{"formula": "CuPt-type GaInAs2(11-20)", "case": "8.3 Å thin film", "lab value": "Ga0.5In0.5As (alloy): band gap = 0.8 eV (polycrystal, 100 K, direct, n = 5e16 to 2.5e18 cm-3, photoconductivity)", "xc": "DFT-PBE", "theoretical band gap [eV]": 1.08}